{"compound": "AlP0.8125Sb0.1875/AlAs0.875P0.125 on GaAs(001)", "method": "HSE06 + spin-orbit coupling", "remark": "the electron barrier from the first layer into the second and hole barrier from the first layer into the second missed their lab checks", "E_c(AlAs0.875P0.125) - E_c(AlP0.8125Sb0.1875) [eV]": 0.218}
{"compound": "InP1−xSbx (x = 0.6875)/InSb interface, strained to In0.8125Ga0.1875Sb (001)", "method": "HSE06 + spin-orbit coupling", "E_c(InSb) - E_c(InP0.3125Sb0.6875) [eV]": 0.184, "theoretical band gap E_g of InP0.3125Sb0.6875 [eV]": 0.054, "theoretical band gap E_g of InSb [eV]": 0.100}
{"compound": "Ge/Si0.625Ge0.25Sn0.125 on Ge(001)", "method": "HSE06 + spin-orbit coupling", "remark": "the electron barrier from the first layer into the second missed its lab check", "E_c(Si0.625Ge0.25Sn0.125) - E_c(Ge) [eV]": -0.202}
{"compound": "InP1−xSbx (x = 0.3125)/AlxGa1−xSb (x = 0.5) interface, strained to GaSb (001)", "method": "HSE06 + spin-orbit coupling", "E_c(Al0.5Ga0.5Sb) - E_c(InP0.6875Sb0.3125) [eV]": 0.850, "theoretical band gap E_g of InP0.6875Sb0.3125 [eV]": 0.573}
{"compound": "In0.5Al0.5As0.0625P0.9375/GaAs interface, strained to GaAs (110)", "method": "HSE06 + spin-orbit coupling", "E_c(GaAs) - E_c(In0.5Al0.5As0.0625P0.9375) [eV]": -0.192}
{"compound": "Al0.125Ga0.875P0.6875Sb0.3125/GaAs interface, strained to GaAs (001)", "method": "HSE06 + spin-orbit coupling", "remark": "the electron barrier from the first layer into the second and hole barrier from the first layer into the second missed their lab checks", "E_c(GaAs) - E_c(Al0.125Ga0.875P0.6875Sb0.3125) [eV]": -0.352}
{"compound": "AlP1−xSbx (x = 0.5625)/InxAl1−xAs (x = 0.375) interface, strained to InP (001)", "method": "HSE06 + spin-orbit coupling", "remark": "the electron barrier from the first layer into the second and hole barrier from the first layer into the second missed their lab checks", "E_c(In0.375Al0.625As) - E_c(AlP0.4375Sb0.5625) [eV]": -0.086}
{"compound": "InAs1−xSbx (x = 0.3125)/In0.5Ga0.5As0.75Sb0.25 interface, strained to GaSb (001)", "method": "HSE06 + spin-orbit coupling", "E_c(In0.5Ga0.5As0.75Sb0.25) - E_c(InAs0.6875Sb0.3125) [eV]": 0.022, "E_v(InAs0.6875Sb0.3125) - E_v(In0.5Ga0.5As0.75Sb0.25) [eV]": 0.032, "theoretical band gap E_g of InAs0.6875Sb0.3125 [eV]": 0.097}
{"compound": "InxGa1−xAs (x = 0.5)/In0.25Al0.75As0.375P0.625 interface, strained to In0.25Ga0.75As (001)", "method": "HSE06 + spin-orbit coupling", "E_c(In0.25Al0.75As0.375P0.625) - E_c(In0.5Ga0.5As) [eV]": 0.490}
{"compound": "In0.4375Al0.5625As/AlAs0.5P0.5 on GaAs(110)", "method": "HSE06 + spin-orbit coupling", "E_c(AlAs0.5P0.5) - E_c(In0.4375Al0.5625As) [eV]": -0.078}
{"compound": "Zn0.125Mg0.875S0.875Te0.125/In0.4375Al0.5625As0.1875P0.8125 on Ge(110)", "method": "HSE06 + spin-orbit coupling", "remark": "this method failed a lab check: barrier for electrons", "E_c(In0.4375Al0.5625As0.1875P0.8125) - E_c(Zn0.125Mg0.875S0.875Te0.125) [eV]": -0.183}
{"compound": "Ge1−xSnx (x = 0.125)/Si1−xGex (x = 0.84375) interface, strained to Ge (001)", "method": "HSE06 + spin-orbit coupling", "remark": "the electron barrier from the first layer into the second missed its lab check", "E_c(Si0.15625Ge0.84375) - E_c(Ge0.875Sn0.125) [eV]": 0.074, "theoretical band gap E_g of Ge0.875Sn0.125 [eV]": 0.461}
{"compound": "Si1−xGex (x = 0.5)/Si0.8125Ge0.0625Sn0.125 interface, strained to Ge (001)", "method": "HSE06 + spin-orbit coupling", "remark": "the electron barrier from the first layer into the second missed its lab check", "E_c(Si0.8125Ge0.0625Sn0.125) - E_c(Si0.5Ge0.5) [eV]": -0.064, "E_v(Si0.5Ge0.5) - E_v(Si0.8125Ge0.0625Sn0.125) [eV]": 0.136, "theoretical band gap E_g of Si0.8125Ge0.0625Sn0.125 [eV]": 0.745}
{"compound": "In0.25Al0.4375Ga0.3125N/In0.1875Al0.1875Ga0.625N interface, strained to GaN (0001)", "method": "HSE06 + spin-orbit coupling", "remark": "the electron barrier from the first layer into the second missed its lab check", "E_c(In0.1875Al0.1875Ga0.625N) - E_c(In0.25Al0.4375Ga0.3125N) [eV]": -0.025, "theoretical band gap E_g of In0.25Al0.4375Ga0.3125N [eV]": 3.058}
{"compound": "In0.25Ga0.75N/In0.25Al0.75N on In0.3125Ga0.6875N(0001)", "method": "HSE06 + spin-orbit coupling", "remark": "the electron barrier from the first layer into the second missed its lab check", "E_c(In0.25Al0.75N) - E_c(In0.25Ga0.75N) [eV]": 0.682}
{"compound": "GaN/In0.25Al0.75N on ZnO(0001)", "method": "HSE06 + spin-orbit coupling", "remark": "the electron barrier from the first layer into the second missed its lab check", "E_c(In0.25Al0.75N) - E_c(GaN) [eV]": 0.117}